* Sn3GeS4 in Pm: DFT-LDA ΔH_f -0.47 eV per atom
* KGaSe2 in I4/mcm: GGA-PBEsol ΔH_f -0.92 eV per atom
* SrSnSSe in No. 25: r²SCAN ΔH_f -1.42 eV per atom
* Zr2Ag3 in No. 129: vdW-DF-cx (remark: doubtful: it includes the strain energy of another functional's geometry) ΔH_f -0.11 eV per atom
* YTiAu2Ge2 in No. 156: GGA-PBEsol ΔH_f -0.61 eV per atom
* anti-Ruddlesden-Popper Sr4Sb2O in I4/mmm: r²SCAN ΔH_f -1.83 eV per atom
* CrPt2 in No. 71: optB86b-vdW (remark: not the ground state; doubtful: it includes the strain energy of another functional's geometry) ΔH_f -0.19 eV per atom
* YHfCu4Al2 in No. 187: r2SCAN+SOC ΔH_f -0.39 eV per atom
* PbCdSe2 in No. 26: r²SCAN ΔH_f -0.62 eV per atom
* La4CuIn3 in No. 25: MACE-MPA-0 (machine-learned potential) ΔH_f -0.36 eV per atom
* NaLiTe in F-43m: r²SCAN ΔH_f -1.13 eV per atom
* Mo2RhCu in No. 47: HSE (remark: doubtful: it includes the strain energy of another functional's geometry) ΔH_f 0.06 eV per atom
* BaSrMgB2S6 in Cm: r2SCAN+D3(BJ) (remark: doubtful: it includes the strain energy of another functional's geometry) ΔH_f -1.51 eV per atom
* Ca2Au2CoNiP4 in No. 21: PET-OMat-S (machine-learned potential) ΔH_f -0.52 eV per atom
* YAgS2 in No. 10: vdW-DF-cx (remark: doubtful: it includes the strain energy of another functional's geometry) ΔH_f -1.43 eV per atom
* CaTi2N3 in Immm: r2SCAN+SOC ΔH_f -1.72 eV per atom